Simulation summary

Calculations on Ag2In2Te3Se [C2] with r2SCAN+rVV10 yield a tellurium 5s band centre (filled states only, valence band top at zero) of -11.19 eV, a 5p orbital population per Te atom (occupied states) of 4.5, a tellurium 5p band centre (filled states only, valence band top at zero) of -2.57 eV, a 4p orbital population per Se atom (occupied states) of 4.7 and a selenium 4p band centre (filled states only, valence band top at zero) of -3.06 eV.

With r2SCAN+rVV10, we obtain for Rb2PbBr3Cl [Immm] a bromine 4p band centre (filled states only, valence band top at zero) of -2.01 eV, a 3p orbital population per Cl atom (occupied states) of 5.6 and a chlorine 3p band centre (filled states only, valence band top at zero) of -2.98 eV.